DFT results

According to hybrid DFT (HSE06), SrLi2Se2 [C2/c] has a calculated bandgap energy of 3.67 eV.

According to DFT (r2SCAN), pyrite-type germanium dioxide has a calculated bandgap energy of 1.92 eV. As measured, GeO2 (amorphous) has an optical gap of 5.6 eV (absorption edge, fused glass).

At the DFT (LDA) level, A15 trimolybdenum silicide [No. 223] (-1.5% uniaxial strain along [001]) shows a calculated bandgap energy of 0.00 eV. As measured, unstrained Mo3Si (Pm-3n) has a band gap of 0 eV (a metal, no gap).

At the v2-sregTM level, Ag5Al4 [No. 2] (-1.5% uniaxial strain along [001]) shows a calculated bandgap energy of 0.00 eV.

According to hybrid DFT (HSE06), MnCoZn2 [No. 139] (at 3 GPa) has a calculated bandgap energy of 0.00 eV.

According to HSEsol, TaVAu4Ni2 [C222] (on the lattice of TaVPt4Ni2) has a calculated bandgap energy of 0.00 eV.

At the HISS level, TaCuAl [No. 74] shows a calculated bandgap energy of 0.00 eV.

At the PBEsol+DMFT level, CrMnIrNi [No. 47] (remark: not the ground state) shows a calculated bandgap energy of 0.00 eV.

According to hybrid DFT (HSE06), wolframite indium niobate (+1.6% uniaxial strain along [100], other dimensions held) has a calculated bandgap energy of 4.70 eV.

According to TM, UIr3 [No. 221] has a calculated bandgap energy of 0.00 eV. In the lab, it shows a band gap of 0 eV (AuCu3 type, a metal, no gap).

According to vdW-DF2, strontium hexafluorotitanate [No. 166] has a calculated bandgap energy of 3.99 eV.

At the GW (G₀W₀@PBEsol) level, Hf2GeSiO8 [P-4m2] (+1.5% biaxial strain in the (001) plane) shows a calculated bandgap energy of 4.85 eV.